Simulation summary

1. (100) tetragonal CdK2SiTe4 surface in I-42m, film thickness 4.2 Å: HSE06 ionization potential 5.61 eV
2. (001) monoclinic IrAsTe surface in P21/c, film thickness 12.4 Å: HISS+SOC ionization potential 5.32 eV
3. PbTe, film with its surfaces parallel to the (11-20) planes, about 11 Å thick, with mercury in place of the outermost lead: r2SCAN ionization potential 5.02 eV
4. (100) orthorhombic PdRbCsSe2 surface in Imm2, film thickness 15.3 Å: HISS ionization potential 2.66 eV
5. (11-20) rhombohedral MnSc2MgO6 surface in R-3, film thickness 7.9 Å: PBEsol ionization potential 5.37 eV
6. (10-10) trigonal NaKRbSb surface in P-3m1, film thickness 4.9 Å: MS1 ionization potential 1.78 eV
7. (11-20) trigonal Zn2BaSb2 surface in P-3m1, film thickness 6.8 Å: r2SCAN ionization potential 3.61 eV
8. monoclinic Mo2TiS5Se in Cm, nanosheet, 1-layer slab: EV93 (remark: doubtful) ionization potential 5.56 eV
9. monoclinic ordered GaSe0.75S0.25 in C2/m, nanosheet, 1-layer slab: HSE06+D3(BJ) (remark: doubtful) ionization potential 6.38 eV
10. AuCsTe, film with its surfaces parallel to the (001) planes, about 14 Å thick, with rubidium in place of the outermost cesium: r2SCAN ionization potential 3.89 eV
11. Cd2ZnS2Te in P3m1, (11-20) surface, 10.4 Å film: HSE03+SOC ionization potential 5.47 eV
12. Bi2SbGaTe6, nanosheet: r²SCAN+SOC (remark: doubtful) ionization potential 5.16 eV